| Compound | Symmetry | experimental value | Method | Density of states N(E) averaged over approximately EF ± 0.2 eV [states/eV per atom] | Fermi-surface average of vF [10⁵ m/s] | Spin polarization near the Fermi level [%] | max. atomic spin moment ms [Bohr magnetons] |
|---|---|---|---|---|---|---|---|
| CoNi3 | R-3m | CoNi3 (Fm-3m): ordered moment 1.9 μB (for Co, neutron diffraction) | GGA-PBEsol | 1.215 | 2.985 | -73.58 | 1.738 |